W5Mo (C2/m), (110) surface, 9.0 Å film by EAM (force field) => specific surface energy 2.98 J m-2
orthorhombic IrV₁₁(001) (Immm), d_slab = 18.7 Å by vdW-DF-C09 (remark: doubtful: it includes the strain energy of another functional's geometry) => specific surface energy 3.31 J m-2
In3Ga2As2Sb3 (I-4m2), (100) surface, 8.7 Å film by SevenNet-0 (machine-learned potential) => specific surface energy 0.35 J m-2
tetragonal SnZnAu₂Sr(100) (I4̄m2), d_slab = 6.6 Å by DFT-PBEsol => specific surface energy 0.85 J m-2